With r2SCAN+U shifted to the HSE06 gap, we obtain for NiGd2BaO5 in Immm a refractive index n (λ → ∞) of 2.06, an electronic dielectric constant of 4.26, a n at 589 nm of 2.11, a long-wavelength refractive-index anisotropy of 0.039, a Δn(589 nm) of 0.044 and a V_d of 33.

Calculations on AlPbCl5 in C2/c with r2SCAN shifted to the HSE06 gap + spin-orbit coupling yield a refractive index n (λ → ∞) of 1.81, an electronic dielectric constant of 3.28, a n at 589 nm of 1.88, a long-wavelength refractive-index anisotropy of 0.151, a Δn(589 nm) of 0.219 and a V_d of 13.

Calculations on BaBiO3 in R3 with r2SCAN shifted to the HSE06 gap yield a refractive index n (λ → ∞) of 2.14, an electronic dielectric constant of 4.58, a n at 589 nm of 2.28, a long-wavelength refractive-index anisotropy of 0.130, a Δn(589 nm) of 0.211 and a V_d of 6.6. In the lab, BaBiO3 (C2/m) shows an electronic permittivity of 5.7.

Calculations on C6H8F5NS in P-1 with r2SCAN+rVV10 shifted to the HSE06 gap yield a refractive index n (λ → ∞) of 1.64, an electronic dielectric constant of 2.68, a n at 589 nm of 1.66, a long-wavelength refractive-index anisotropy of 0.256, a Δn(589 nm) of 0.278 and a V_d of 34.

Calculations on SnH2F2 in P21 with r2SCAN+rVV10 shifted to the HSE06 gap yield a refractive index n (λ → ∞) of 1.70, an electronic dielectric constant of 2.88, a n at 589 nm of 1.74, a long-wavelength refractive-index anisotropy of 0.066, a Δn(589 nm) of 0.074 and a V_d of 24.

Calculations on ScSbO4 in C2/c with r2SCAN shifted to the HSE06 gap yield a refractive index n (λ → ∞) of 2.03, an electronic dielectric constant of 4.11, a n at 589 nm of 2.07, a long-wavelength refractive-index anisotropy of 0.073, a Δn(589 nm) of 0.076 and a V_d of 35.

With r2SCAN+rVV10 shifted to the HSE06 gap, we obtain for RbHIBr in Pm a refractive index n (λ → ∞) of 1.74, an electronic dielectric constant of 3.04, a n at 589 nm of 1.79, a long-wavelength refractive-index anisotropy of 0.367, a Δn(589 nm) of 0.422 and a V_d of 23.

Calculations on K4P2O6·4H2O in Cc with r2SCAN shifted to the HSE06 gap yield a refractive index n (λ → ∞) of 1.53, an electronic dielectric constant of 2.36, a n at 589 nm of 1.55, a long-wavelength refractive-index anisotropy of 0.008, a Δn(589 nm) of 0.008 and a V_d of 64.

Calculations on Fr2NpO2Br4 in P21/c with r2SCAN+rVV10 shifted to the HSE06 gap yield a refractive index n (λ → ∞) of 1.81, an electronic dielectric constant of 3.28, a n at 589 nm of 1.87, a long-wavelength refractive-index anisotropy of 0.044, a Δn(589 nm) of 0.074 and a V_d of 14.

Calculations on Cr2Ga3Y3O12 in Ia-3d with r2SCAN+U shifted to the HSE06 gap yield a refractive index n (λ → ∞) of 1.94, an electronic dielectric constant of 3.75, a n at 589 nm of 1.97, a V_d of 44, an E_onset (direct absorption, α = 1/μm) of 5.20 eV and a computed absorption threshold measured from the band-gap energy of 0.36 eV.

Calculations on Sr2CrCO3F5 in P21/c with r2SCAN+U shifted to the HSE06 gap yield a refractive index n (λ → ∞) of 1.57, an electronic dielectric constant of 2.45, a n at 589 nm of 1.58, a long-wavelength refractive-index anisotropy of 0.095, a Δn(589 nm) of 0.102 and a V_d of 69.

Calculations on KCaUBr6 in P-31c with r2SCAN+U shifted to the HSE06 gap yield a refractive index n (λ → ∞) of 1.73, an electronic dielectric constant of 2.99, a n at 589 nm of 1.77, a long-wavelength refractive-index anisotropy of 0.022, a Δn(589 nm) of 0.026 and a V_d of 21.